Calculated properties

## Al(CH3)3 on Al/Ru-terminated RuAl(110)
detailed balance with unit sticking on optB88-vdW//rev-vdW-DF2 results
remark: the same calculation in rev-vdW-DF2 missed its lab check on binding energies
log10 of the desorption rate constant in s⁻¹ (200 °C): 0.2
log10 of the desorption rate constant in s⁻¹ (300 °C): 3.3
log10 of the desorption rate constant in s⁻¹ (400 °C): 5.5

## SiF2I2 adsorbed on tetragonal MoSi2(110) with mixed Mo/Si termination
detailed balance with unit sticking on r²SCAN+rVV10//rev-vdW-DF2 results
remark: the same calculation in rev-vdW-DF2 missed its lab check on binding energies
log10 of the desorption rate constant in s⁻¹ (200 °C): -4.7
log10 of the desorption rate constant in s⁻¹ (300 °C): -0.9
log10 of the desorption rate constant in s⁻¹ (400 °C): 1.7

## Al(CH3)ClI on Al-terminated D0₂₃-ZrAl3(110)
detailed balance with unit sticking on rev-vdW-DF2 results
remark: this method missed its lab check on binding energies; some starts fell apart, so it may be short-lived
log10 of the desorption rate constant in s⁻¹ (200 °C): -3.3
log10 of the desorption rate constant in s⁻¹ (300 °C): 0.3
log10 of the desorption rate constant in s⁻¹ (400 °C): 2.8

## AlCpI2 adsorbed on Al/Cu-terminated η2-CuAl(001) (axes b < c < a)
detailed balance with unit sticking on r²SCAN+rVV10//rev-vdW-DF2 results
remark: the same calculation in rev-vdW-DF2 missed its lab check on binding energies; an adsorbate's ring lies on the surface, and has nearly left its metal
log10 of the desorption rate constant in s⁻¹ (200 °C): -8.6
log10 of the desorption rate constant in s⁻¹ (300 °C): -3.7
log10 of the desorption rate constant in s⁻¹ (400 °C): -0.4

## Al(iPr-amd)(CH3)2 adsorbed at the Al-terminated Ni2Al3(10-11) surface, iPr-amd: N,N'-diisopropylacetamidinate
detailed balance with unit sticking on rev-vdW-DF2 results
remark: this method missed its lab check on binding energies; some starts fell apart, so it may be short-lived
log10 of the desorption rate constant in s⁻¹ (200 °C): 3.7
log10 of the desorption rate constant in s⁻¹ (300 °C): 6.8
log10 of the desorption rate constant in s⁻¹ (400 °C): 9.0

## Ir(cod)Cp adsorbed on Ir(211), cod: 1,5-cyclooctadiene
detailed balance with unit sticking on optB88-vdW//rev-vdW-DF2 results
remark: the same calculation in rev-vdW-DF2 missed its lab check on binding energies; an adsorbate's ring lies on the surface, and has nearly left its metal
log10 of the desorption rate constant in s⁻¹ (200 °C): -22.7
log10 of the desorption rate constant in s⁻¹ (300 °C): -15.4
log10 of the desorption rate constant in s⁻¹ (400 °C): -10.3

## Al(CH3)I2 on the (101) face of Al/Cu-terminated θ-CuAl2
detailed balance with unit sticking on RPBE//rev-vdW-DF2 results
remark: the same calculation in rev-vdW-DF2 missed its lab check on binding energies; some starts fell apart, so it may be short-lived
log10 of the desorption rate constant in s⁻¹ (200 °C): 10.4
log10 of the desorption rate constant in s⁻¹ (300 °C): 11.5
log10 of the desorption rate constant in s⁻¹ (400 °C): 12.3

## Pt(111) with adsorbed Zn(C2H5)2
detailed balance with unit sticking on rev-vdW-DF2 results
remark: this method missed its lab check on binding energies; some starts fell apart, so it may be short-lived
log10 of the desorption rate constant in s⁻¹ (200 °C): 0.2
log10 of the desorption rate constant in s⁻¹ (300 °C): 2.9
log10 of the desorption rate constant in s⁻¹ (400 °C): 4.8

## Hacac adsorbed on Ni/Si-terminated NiSi(010) (axes b < a < c), Hacac: acetylacetone (enol)
detailed balance with unit sticking on r²SCAN+rVV10//rev-vdW-DF2 results
remark: the same calculation in rev-vdW-DF2 missed its lab check on binding energies
log10 of the desorption rate constant in s⁻¹ (200 °C): -9.4
log10 of the desorption rate constant in s⁻¹ (300 °C): -4.3
log10 of the desorption rate constant in s⁻¹ (400 °C): -0.7

## HfCpCl3 adsorbed on Hf/N-terminated HfN(100)
detailed balance with unit sticking on optB88-vdW//rev-vdW-DF2 results
remark: the same calculation in rev-vdW-DF2 missed its lab check on binding energies
log10 of the desorption rate constant in s⁻¹ (200 °C): -19.3
log10 of the desorption rate constant in s⁻¹ (300 °C): -12.6
log10 of the desorption rate constant in s⁻¹ (400 °C): -8.0

## C5H6 on the Al-terminated NiAl(100) surface
detailed balance with unit sticking on optB88-vdW//rev-vdW-DF2 results
remark: the same calculation in rev-vdW-DF2 missed its lab check on binding energies
log10 of the desorption rate constant in s⁻¹ (200 °C): -10.6
log10 of the desorption rate constant in s⁻¹ (300 °C): -5.5
log10 of the desorption rate constant in s⁻¹ (400 °C): -2.0

## Rh(acac)(CO)2 adsorbed on Rh(100), acac: acetylacetonate
detailed balance with unit sticking on RPBE//rev-vdW-DF2 results
remark: the same calculation in rev-vdW-DF2 missed its lab check on binding energies
log10 of the desorption rate constant in s⁻¹ (200 °C): 5.7
log10 of the desorption rate constant in s⁻¹ (300 °C): 8.2
log10 of the desorption rate constant in s⁻¹ (400 °C): 9.9